At the r²SCAN level, stannite Ag2CdSnSe4 (+3% equibiaxial strain in (110)) shows a wavenumber of the lowest-lying optical phonon at the Brillouin zone centre (negative if imaginary) of 31.85 cm^-1.
At the PBEsol level, RbCuS in I4/mmm (started as I-4m2) shows an average volume per atom of 31.9 Å³ per atom.
According to PET-MAD-S 1.6 (machine-learned potential), ordered Mg0.25Cd0.75S0.75Se0.25 in No. 156 (at a pressure of 2 GPa) has a wavenumber of the lowest-lying optical phonon at the Brillouin zone centre (negative if imaginary) of 29.67 cm^-1.
At the MACE-MPA-0 (machine-learned potential) level, MgZrCo4 in F-43m shows an E_form of -0.20 eV per atom.
At the rVV10 level, BiSbAlS4Br in No. 8 (-0.8% equibiaxial strain in (001)) (remark: without LO-TO splitting) shows an ω_max(Γ) of 332 cm^-1.
At the PET-OMat-S (machine-learned potential) level, Ba2MnZn2As2O2 in No. 139 (-0.5% equibiaxial strain in (001)) shows an E_strain of 0.423 meV atom⁻¹ and a half-trace of the in-plane stress tensor (compression negative) of -0.676 GPa.
At the PET-MAD-S 1.6 (machine-learned potential) level, KRb2Cu3P2 in No. 166 shows an E_form of -0.38 eV per atom.
At the PBEsol level, ordered In0.75Ga0.25P0.5Sb0.5 in No. 12 shows a K0 of 66 GPa.
At the PET-OMAD-S (machine-learned potential) level, Pt2CuAl in No. 123 shows an E_form of -0.71 eV per atom.
According to HSE06, AgLaPtAu in No. 160 (remark: doubtful: it includes the strain energy of another functional's geometry) has an E_form of -0.68 eV per atom.
At the HSE06 level, ordered Ga0.75Al0.25P0.5Sb0.5 in No. 35 (+3% [001] uniaxial strain) shows a unit cell dimension a of 8.124 Å, a cell parameter along the b axis of 8.127 Å, a lattice parameter c of 6.000 Å, a volumetric mass density of 4.540 g/cc, an average nearest-neighbor distance ⟨dNN⟩ of 2.479 Å and a shortest P–X distance (X in the first shell) of 2.427 Å.
At the PET-MAD-S 1.6 (machine-learned potential) level, TiOs2Sn in No. 225 shows an average volume per atom of 15.5 Å³ per atom.
According to PBEsol+DMFT, BaMnGe in No. 129 (at a pressure of 2 GPa) has a largest persistent d-electron local moment in the paramagnet of 2.564 Bohr magnetons and a largest unscreened (instantaneous) d-shell local moment of 3.004 Bohr magnetons.
According to HISS, MgPb2SnS4 in No. 10 has a theoretical smallest direct gap of 0.254 eV.
According to r²SCAN, ordered HgSe0.5Te0.5 in No. 160 has a wavenumber of the lowest-lying optical phonon at the Brillouin zone centre (negative if imaginary) of 16.34 cm^-1.
At the r²SCAN level, ordered BeMgSe1.5Te0.5 in No. 160 (-2% [1-100] uniaxial strain) shows an E_strain of 1.960 meV atom⁻¹ and a σ_uniaxial (tensile > 0) of -1.368 GPa.
According to r²SCAN, HfTaNbC2 in No. 5 has an average volume per atom of 13.8 Å³ per atom.
At the TPSS level, CaAg3Au2 in Imm2 (remark: doubtful: it includes the strain energy of another functional's geometry) shows an E_form of -0.27 eV per atom.
At the PBEsol level, Ta3Mo5 in No. 5 shows a wavenumber of the lowest-lying optical phonon at the Brillouin zone centre (negative if imaginary) of 137.5 cm^-1, an EPC constant λ of 0.250 and an electronic MFP λe (T = 300 K) of 16.39 nm.
According to r²SCAN, ZrTiPd in P4/nmm (+0.8% biaxial strain in the (001) plane) has a unit cell dimension a of 3.220 Å, a lattice parameter c of 10.44 Å, a volumetric mass density of 7.528 g/cc, an average nearest-neighbor distance ⟨dNN⟩ of 2.791 Å, a shortest Zr–X distance (X in the first shell) of 2.916 Å and a maximum distance from Zr to its first-shell neighbors of 3.325 Å.
At the LDA level, ordered Ca4NBiTe0.5Se0.5 in No. 38 shows a directionally averaged hole effective mass (harmonic mean) of 0.211 m₀.
According to r²SCAN, Cu2CdGeTe4 in No. 121 has a single-crystal elastic constant C33 of 68.93 GPa, a single-crystal elastic constant C44 of 30.51 GPa, a νH of 0.309, a longitudinal sound speed in the polycrystalline material of 3.704 km/s, a transverse wave speed cT in a polycrystalline solid of 1.947 km/s and an elastic Debye temperature θD of 211.8 K.
At the HSE06 level, KSrHf2O6 in P4/mmm shows an E_form of -2.91 eV per atom.
At the PBEsol level, ordered Sn0.25Si0.375Ge0.375 in No. 6 shows an average volume per atom of 24.3 Å³ per atom.